DFT results

HISS+SOC run on BiCl6Li in P312, no. 149 finished: softest optical mode frequency at q = 0 (negative if unstable) = -27.18 cm⁻¹
PBE0 run on AlGaIn3P5 in Cm, no. 8 finished: computed Eg (direct) = 2.632 eV
PBEsol run on ordered Mg0.5Cd0.5O in I-42d, no. 122 finished: computed Eg (direct) = 1.143 eV
DD-r2SCANH run on CdTe (cadmium(II) telluride) in P4_2/mnm, no. 136 finished: computed Eg (direct) = 2.018 eV; vs lab value: CdTe (zincblende, F-43m): band gap = 1.56 eV (300 K)
PBEsol run on HgZn7S8 in P3m1 finished: V/N = 19.9 A^3/atom
RPA@r2SCAN run on MgP2O6 in C2/m finished: heat of formation = -2.34 eV atom⁻¹
r2SCAN run on LaVO4 in I41/a, at 1.5 GPa finished: softest optical mode frequency at q = 0 (negative if unstable) = 106.2 cm⁻¹, mean clamped-ion dielectric constant = 4.515, directionally averaged long-wavelength refractive index = 2.125, double refraction (ne − no) = -0.062
PBEsol run on In2Te in C2/m, no. 12 finished: electronic DOS in a window of about ±0.2 eV centered on the Fermi energy = 0.410 states/eV per atom
r2SCAN run on Ca4PbTe5 in I4/mmm, no. 139 finished: lattice parameter a = 4.538 Å, c-axis lattice parameter = 32.11 Å, ρ_calc = 5.050 g/cc, avg. NN distance rNN = 3.192 Å
TPSS run on Sn2Ta in I4/mcm, no. 140 finished: computed bandgap energy = 0.00 eV
PBEsol run on AgInLaZn in F-43m, no. 216 finished: V/N = 21.8 A^3/atom
AM05 run on K2Li2SeTe in P4mm finished: CBM effective mass = 0.27 m₀